Computed values

Within r2SCAN+rVV10, Sc₄PtAu₃Sn₃Sb (R3m) is found to have a mass per unit volume of 9.07 g/cc and a cohesive energy of 4.92 eV/atom. KMg₂BiSe (Cmcm) was studied in r2SCAN+rVV10, where its mass per unit volume equals 4.12 g/cc, its energy relative to competing phases equals 27 meV/atom and its cohesive energy equals 2.90 eV/atom. CdSnP₂ (P4̄m2) (temperature: 300) was studied in Boltzmann equation in PET-MAD, on a structure that the potential relaxed and DFT didn't, where its isotropic average of the lattice thermal conductivity κl at 300 K from MLP-based BTE calculations equals 20.95 W/m-K, its MLIP-BTE lattice thermal conductivity κL in the best-conducting direction at 300 K equals 21.32 W/m-K, its lowest principal lattice thermal conductivity (LTC) at 300 K from a phonon BTE calculation with a machine learning potential (MLP) equals 20.19 W/m-K, its ratio of maximum to minimum directional lattice thermal conductivity at 300 K from the Boltzmann transport equation with a machine learning interatomic potential equals 1.06, its κL,avg (300 K, isotopically pure, BTE, MLIP) equals 22.43 W/m-K and its MLIP-BTE average phonon linewidth normalized by frequency at 300 K equals 0.45 %. When CdSnP2 (chalcopyrite, I-42d) is measured, the thermal conductivity is 14 W/(m K) (300 K). Within hybrid DFT (HSE06), ordered Hf₀.₅Ti₀.₅SnO₃ (R3) is found to have a computed band gap of 2.42 eV. Ba10ThTe24 (P422) was studied in r2SCAN+rVV10, where its computed EP at the smallest direct gap equals 0.00 eV. HgSiN₂ (I4̄2d) was studied in DD-RSH-CAM with spin-orbit coupling, where its computed energy by which the lowest direct gap exceeds the band gap with the DD-RSH-CAM functional equals 0.74 eV. Be₁₀O₇N₂ (P3m1) was studied in DD-RSH-CAM, where its computed energy by which the lowest direct gap exceeds the band gap with the DD-RSH-CAM functional equals 1.63 eV. Within Meep, on r2SCAN, Hf₄ReOsRh₂ (P4/mmm) is found to have a dense L/S contrast of the mask of 94.1 % and a mask ΔBF between two pitches of 6.2 nm. Within DFT (r2SCAN), ScHf2Ir2PtSnBiTe (Imm2) is found to have a mass per unit volume of 12.33 g/cc and a cohesive energy of 5.90 eV/atom. Within r2SCAN+U, CuSiBO₄ (I4̄) (temperature: 300) is found to have a maximum directional κL at 300 K from the r2SCAN+U phonon Boltzmann transport equation of 8.56 W/m-K, an average κL at 300 K without isotope scattering (r2SCAN+U, phonon BTE) of 8.59 W/m-K, a 4-phonon to total scattering rate ratio τ_4ph⁻¹/τ_tot⁻¹ for heat-carrying modes (phonon BTE, r2SCAN+U, 300 K) of 9.1 %, a mean free path at which the normalized cumulative κph reaches 0.5 at 300 K in r²SCAN+U BTE calculations of 41.9 nm, a BTE-calculated LTC along the a axis at 300 K using r2SCAN+U of 8.56 W/m-K and a lattice thermal conductivity along the b axis at 300 K (BTE, r2SCAN+U) of 8.56 W/m-K. CdZnSb3As (P41) was studied in DFT (r2SCAN), where its formation energy from the elements equals -0.09 eV/atom. NiO₂ (R3̄m) was studied in Meep, on r2SCAN with the gap of HSE06, where its extinction ratio of the wire grid at 365 nm equals 18.1 dB and its WGP transmittance at 365 nm equals 65 %. TeSeO4 (Pmc21) was studied in DD-r2SCANH with spin-orbit coupling, where its Eg^dir − Eg (DD-r2SCANH) equals 0.06 eV. Within DFT (r2SCAN), NaTlMg6Se2S6 (Fm-3m) (carriers: electrons, per-atom: 0.05) is found to have a r2SCAN superconducting transition temperature at a doping of 0.05 electrons per atom of 9.1 K, a superconducting critical temperature Tc at an electron doping of 0.05 per atom (anisotropic theory, r2SCAN) of 9.1 K, a r2SCAN electron-phonon coupling constant λ at a doping of 0.05 electrons per atom of 0.92 and an ω_log (r2SCAN, electron doping of 0.05 e/atom) of 12.9 meV. CsIr₃Te₈ (P1̄) (no spin) was studied in DFT (r2SCAN), where its atomic volume equals 32.2 Å^3/atom. PbGeF₆ (R3̄) was studied in DFT (r2SCAN), where its bulk modulus K equals 56 GPa. BaCu₁₄O₈ (F222) was studied in r2SCAN+U, where its G equals 6 GPa and its Young's modulus equals 17 GPa. The (100) surface plane of Pt₅P₅HS₅Cl₂ (Cc) was studied in DFT (r2SCAN), where its surface formation energy equals 0.04 J m⁻². RhAsSe (Pbca) was studied in Meep, on r2SCAN+rVV10 with the gap of HSE06, where its extinction ratio of the wire grid at 365 nm equals 54.1 dB and its WGP transmittance at 365 nm equals 57 %. MnIr₂Se₄ (P2/m) was studied in DFT (r2SCAN), where its atomic volume equals 18.9 Å^3/atom. Ca₂Te₂O₇ (Fd3̄m) was studied in DFT (r2SCAN), where its lowest plasma energy ħω_p over all polarisations equals 2.82 eV, its Ep,mid/Ep,max of the three principal plasma energies equals 1, its fraction of incident solar radiation absorbed by a flat surface equals 62 %, its light transmittance τv of a layer of thickness 10 nm under daylight illumination equals 96 %, its plasmonic quality factor −ε1/ε2 at 633 nm equals 0.00 and its R(633 nm) equals 1 %. Li₂Cu₅S₅ (R3m) was studied in r2SCAN, from the optical spectrum, where its free-carrier plasma frequency ωp equals 3.06 eV. K₁₀Cd₄Si₄O₁₇ (R3c) was studied in hybrid DFT (HSE06), where its computed minimum direct band gap equals 4.10 eV. Within Boltzmann equation in PET-MAD, on a structure that the potential relaxed and DFT didn't, Y₄Ni₃ZrO₁₄ (R3̄m) (temperature: 300, grain: 50) is found to have a κC/(κP + κC) at 300 K (phonon BTE, ML potential) of 15.54 %, a relative contribution of four-phonon processes to the scattering of heat-carrying modes at 300 K, from the Boltzmann transport equation with a machine-learned potential of 9.5 %, a Λ at κ_cum/κL = 0.5 (MLP-based phonon BTE, 300 K) of 22.5 nm, an a-axis lattice thermal conductivity at 300 K (BTE, machine-learned potential) of 3.56 W/m-K, a phononic thermal conductivity κph parallel to the crystallographic b axis at 300 K from the BTE with a machine learning potential (MLP) of 3.56 W/m-K and a κL along c at 300 K (MLIP-BTE) of 3.89 W/m-K. Cd₂Si₃Se₇S (Cm) was studied in ensemble Monte Carlo (on r2SCAN's valleys corrected by HSE06), where its average electron transit velocity for the first 50 nm traveled in a 100 kV/cm field equals 0.97 10⁷ cm/s and its drift velocity of electrons in an electric field of 100 kV/cm equals 0.99 10⁷ cm/s. chalcopyrite MgGeSb₂ was studied in hybrid DFT (HSE06), where its computed minimum direct band gap equals 1.00 eV. GeMoO4 (Cmmm) was studied in r2SCAN+U, where its magnetization M equals 0.00 μ_B/atom. Within DFT (r2SCAN), Be₂PN₃ (Cmc2₁) is found to have an atomic volume of 7.8 Å^3/atom. Within hybrid DFT (HSE06), Ag₂HgGeTe₂S₂ (C2) is found to have a computed minimum direct band gap of 0.86 eV. Ta2NbVIr4Ge4 (I-42m) was studied in Meep, on r2SCAN with the gap of HSE06, where its extinction ratio of the wire grid at 365 nm equals 58.4 dB and its WGP transmittance at 365 nm equals 57 %. Sc3TiRh4AsTe3 (P-42m) was studied in r2SCAN+rVV10, where its mass per unit volume equals 7.48 g/cc, its energy relative to competing phases equals 49 meV/atom and its cohesive energy equals 5.37 eV/atom. Within DFT (r2SCAN), the (110) surface plane of Rb₂ZnSiTe₄ (I4̄2m) is found to have a surface formation energy of 0.17 J m⁻².